Relaxed structures from a DFT study of Al on Mg's site next to B on Mg's site in MgO (Fm-3m)

They can include metastable forms and reference structures, such as a clean host or a free molecule. Learned potentials proposed many of the starting structures, and made any amorphous part.

A periodic cell (AlBMg78O80, charge +1, net moment 1 μB), relaxed in r2SCAN:
160
Lattice="4.2038 8.4076 -8.4076 8.4076 8.4076 4.2038 8.4076 -8.4076 4.2038" pbc="T T T"
Mg 4.21 8.404 -8.39
Mg 4.243 6.241 -6.301
Mg 8.341 6.317 -6.314
Mg 6.296 8.454 -6.296
O 6.305 6.467 -6.156
Mg 4.244 4.207 -4.268
Al 6.299 6.253 -4.256
O 8.39 2.12 -4.225
Mg 10.507 2.102 -4.2
Mg 8.341 4.195 -4.194
O 10.455 4.212 -4.241
O 4.333 6.305 -4.203
O 8.279 6.287 -4.221
Mg 10.503 6.299 -4.213
O 6.307 8.316 -4.178
Mg 8.401 8.413 -4.205
O 10.496 8.389 -4.207
Mg 12.602 8.406 -4.202
O 8.392 10.501 -4.204
Mg 10.499 10.511 -4.2
O 10.482 12.61 -4.215
O 12.649 14.69 -4.176
Mg 12.595 12.599 -4.119
O 6.305 4.353 -4.04
B 15.112 12.212 -2.5
O 6.311 6.328 -2.185
O 14.817 10.73 -2.2
O 16.599 12.51 -2.202
Mg 6.301 0.019 -2.109
O 8.397 0.012 -2.104
Mg 10.513 -0.006 -2.103
O 12.598 0.014 -2.099
O 2.109 2.098 -2.106
Mg 4.208 2.118 -2.104
O 6.308 2.114 -2.1
Mg 8.404 2.107 -2.095
O 10.501 2.107 -2.108
Mg 12.602 2.103 -2.106
O 14.709 2.107 -2.091
O 4.196 4.209 -2.086
Mg 6.298 4.215 -2.053
O 8.417 4.208 -2.084
Mg 10.497 4.204 -2.108
O 12.598 4.206 -2.113
Mg 14.711 4.203 -2.105
Mg 8.405 6.303 -2.093
O 10.502 6.309 -2.121
Mg 12.607 6.305 -2.109
O 14.712 6.3 -2.108
Mg 6.312 8.399 -2.103
O 8.409 8.394 -2.104
Mg 10.511 8.415 -2.103
O 12.642 8.442 -2.111
Mg 14.72 8.354 -2.112
Mg 8.407 10.499 -2.103
O 10.484 10.49 -2.104
Mg 12.593 10.59 -2.113
Mg 10.456 12.618 -2.095
O 12.42 12.613 -2.098
O 10.496 -4.192 0.018
Mg 6.298 -2.093 0.002
O 8.391 -2.1 0.008
Mg 10.495 -2.111 -0.009
O 2.107 0.001 0.01
Mg 4.203 0.012 0.004
O 6.3 -0.002 0.004
Mg 8.401 0.001 0
O 10.516 -0.012 0.002
Mg 12.615 -0.004 -0.011
Mg 2.105 2.106 -0.003
O 4.207 2.107 0.003
Mg 6.306 2.102 0.007
O 8.411 2.102 0.01
Mg 10.511 2.093 -0.011
O 12.62 2.095 -0.002
Mg 14.714 2.111 0.002
Mg 4.201 4.202 0.006
O 6.318 4.217 0.016
Mg 8.417 4.202 0.008
O 10.518 4.203 -0.004
Mg 12.615 4.205 -0.014
O 14.706 4.207 -0.003
Mg 16.809 4.206 -0.005
Mg 6.318 6.306 0.021
O 8.414 6.3 0.007
Mg 10.515 6.309 -0.002
O 12.61 6.313 -0.008
Mg 14.709 6.309 -0.001
O 16.804 6.313 0.001
Mg 18.917 6.3 0.02
Mg 8.422 8.401 0.004
O 10.522 8.403 0.004
Mg 12.622 8.429 -0.011
Mg 16.809 8.411 0.005
O 18.915 8.408 -0.005
O 14.717 8.45 -0.038
Mg 10.515 10.519 -0.004
O 12.648 10.533 -0.024
Mg 14.719 10.6 -0.003
Mg 6.354 -4.216 2.092
O 8.407 -4.204 2.106
Mg 10.522 -4.206 2.095
O 6.251 -2.138 2.11
Mg 8.408 -2.103 2.101
O 10.519 -2.101 2.09
Mg 12.619 -2.115 2.102
O 4.212 0.016 2.106
Mg 6.293 0 2.102
O 8.403 -0.008 2.106
Mg 10.512 -0.019 2.085
O 12.611 -0.012 2.094
Mg 4.208 2.108 2.102
O 6.312 2.105 2.108
Mg 8.402 2.102 2.108
O 10.517 2.104 2.098
Mg 12.626 2.081 2.085
O 14.718 2.093 2.091
Mg 6.313 4.204 2.12
O 8.448 4.198 2.146
Mg 10.521 4.194 2.052
O 12.607 4.198 2.098
Mg 14.724 4.206 2.086
O 16.797 4.206 2.104
O 6.32 6.302 2.117
Mg 8.428 6.292 2.13
O 10.521 6.27 2.142
Mg 12.606 6.317 2.101
O 14.701 6.313 2.1
Mg 16.804 6.318 2.104
O 18.899 6.326 2.116
O 8.419 8.397 2.112
Mg 10.518 8.402 2.114
O 12.615 8.413 2.099
Mg 10.522 2.029 4.135
Mg 12.68 4.185 4.135
O 8.403 -6.299 4.201
Mg 8.411 -4.205 4.201
O 10.505 -4.203 4.205
O 8.401 -2.104 4.197
Mg 10.513 -2.115 4.195
O 12.627 -2.104 4.201
O 10.516 -0.009 4.208
Mg 12.629 -0.021 4.188
O 14.726 -0.017 4.204
O 8.424 2.099 4.208
O 12.639 2.072 4.177
Mg 14.733 2.081 4.189
O 16.815 2.096 4.207
O 14.712 4.198 4.21
Mg 16.818 4.203 4.206
O 12.594 6.287 4.221
Mg 10.517 6.304 4.295
O 10.614 4.104 4.426
O 12.608 -4.202 6.304
Mg 12.62 -2.113 6.311
O 12.608 -0.005 6.299
Mg 14.737 -0.021 6.314
Mg 12.682 2.03 6.287
O 14.718 2.104 6.301
Mg 16.831 2.092 6.307
